Within LDA, Fe5Pb (P4/mmm) (remark: doubtful: it includes the strain energy of another functional's geometry) is found to have a formation energy per atom of 0.42 eV/atom.